Calculated properties

## TaAl (#141), (110) surface, 11.1 Å film
r2SCAN results
electron work function: 4.10 eV

## CsRbNa2Cd2O4 (C2)
PBEsol results
theoretical density: 4.986 g cm⁻³
average nearest-neighbor distance ⟨dNN⟩: 2.396 Å
cell length a: 7.335 Å
b: 10.20 Å
c-axis lattice parameter: 6.127 Å
cell angle beta (conventional cell): 126.5 °

## AgBiCr2O8 (#82), vanadium incorporated on the Cr sublattice (site 1 of 2), 1 in 8
HSE06 results
remark: doubtful: the run may have ended in a false, metastable or unconverged electronic or spin state
calculated largest eigenvalue gap in the neighborhood of the Fermi level: 2.232 eV
calculated E_gap (HOMO-LUMO): 0.000 eV
maximum spin magnetic moment on a single atom: 0.226 μ_B

## RbNa2AcI6 (#146), neutral Na monovacancy (V(Na)) (site 2 of 2), 30-atom cell, from the pure elements
r2SCAN results
energy of formation: 4.08 eV

## Li7TaO6 (#146), Re incorporated on the Ta sublattice (Re(Ta)), 1 in 4
PBEsol results
total spin magnetic moment of the cell: 2 μ_B
maximum spin magnetic moment on a single atom: 1.015 μ_B

## Sr2MnTeO6 (#87), (100) surface, 11.2 Å film
r2SCAN results
remark: not the ground state
CBM depth below vacuum: 4.64 eV

## PdNi3Ga3Al (#146)
PBEsol results
density of states N(E) averaged over approximately EF ± 0.4 eV: 0.361 states/eV per atom

## CsKTe3 (#36)
TPSSh results
calculated VBM–CBM gap: 1.27 eV

## CrNi5 (#189)
HISS results
calculated VBM–CBM gap: 0.00 eV

## Co4Pd3 (#156)
r²SCAN+rVV10 results
density of states N(E) averaged over approximately EF ± 0.4 eV: 0.847 states/eV per atom
spin polarization near EF: -67.30 %
maximum spin magnetic moment on a single atom: 2.178 μ_B

## CaPtGa6 (#123)
r2SCAN results
cell length a: 4.282 Å
c-axis lattice parameter: 8.211 Å

## GeSi6C (#25), Sn incorporated on the Si sublattice (Sn(Si)) (site 1 of 6), 1 in 48
GFN1-xTB (tight binding) results
density of states N(E) averaged over approximately EF ± 0.4 eV: 0.104 states/eV per atom